{"formula": "isolated neutral Os–Tl diatomic system", "case": "ΔE = E_pair − ΣE_atom, lowest electronic state identified", "xc": "scalar-relativistic LDA", "remark": "not checked against measurements; lacks spin-orbit coupling, which matters here", "two-body interaction energy at 2 Å separation [eV]": 1.115, "two-body interaction energy at 2.2 Å separation [eV]": -1.836, "two-body interaction energy at 2.4 Å separation [eV]": -2.918}
{"formula": "isolated neutral Ta–Pb diatomic system", "case": "ΔE = E_pair − ΣE_atom, lowest electronic state identified", "xc": "scalar-relativistic CCSD(T)", "remark": "not checked against measurements; lacks spin-orbit coupling, which matters here", "two-body interaction energy at 1.2 Å separation [eV]": 144.7, "two-body interaction energy at 1.3 Å separation [eV]": 95.79, "two-body interaction energy at 1.4 Å separation [eV]": 63.64, "two-body interaction energy at 1.5 Å separation [eV]": 42.27, "two-body interaction energy at 1.8 Å separation [eV]": 11.19, "two-body interaction energy at 2 Å separation [eV]": 3.370}
{"formula": "isolated neutral La–Re diatomic system", "case": "ΔE = E_pair − ΣE_atom, lowest electronic state identified", "xc": "scalar-relativistic MP2", "remark": "not checked against measurements; lacks spin-orbit coupling, which matters here; less sure, as one determinant describes the pair poorly; far from CCSD(T), as second order isn't enough", "two-body interaction energy at 2.2 Å separation [eV]": -4.347}
{"formula": "isolated neutral Hf–Hg diatomic system", "case": "ΔE = E_pair − ΣE_atom, lowest electronic state identified", "xc": "scalar-relativistic PBE0", "remark": "not checked against measurements", "two-body interaction energy at 1 Å separation [eV]": 314.1}
{"formula": "isolated neutral Re–Os diatomic system", "case": "ΔE = E_pair − ΣE_atom, lowest electronic state identified", "xc": "scalar-relativistic ωB97M-V", "remark": "not checked against measurements; lacks spin-orbit coupling, which matters here", "two-body interaction energy at 1.8 Å separation [eV]": 0.503, "two-body interaction energy at 2 Å separation [eV]": -1.397}
{"formula": "an isolated pair of neutral Os and Hg atoms", "case": "lowest electronic state found, relative to the separate atoms", "xc": "scalar-relativistic MP2", "remark": "not checked against measurements", "two-body interaction energy at 0.45 Å separation [eV]": 7973.8, "two-body interaction energy at 1 Å separation [eV]": 342.1, "two-body interaction energy at 1.1 Å separation [eV]": 216.2}
{"formula": "an isolated pair of neutral Ta and Hg atoms", "case": "lowest electronic state found, relative to the separate atoms", "xc": "scalar-relativistic ωB97M-V", "remark": "not checked against measurements", "two-body interaction energy at 0.45 Å separation [eV]": 7701.3, "two-body interaction energy at 0.5 Å separation [eV]": 5398.6, "two-body interaction energy at 0.6 Å separation [eV]": 2750.5, "two-body interaction energy at 0.7 Å separation [eV]": 1517.8, "two-body interaction energy at 0.8 Å separation [eV]": 875.8, "two-body interaction energy at 0.9 Å separation [eV]": 522.7}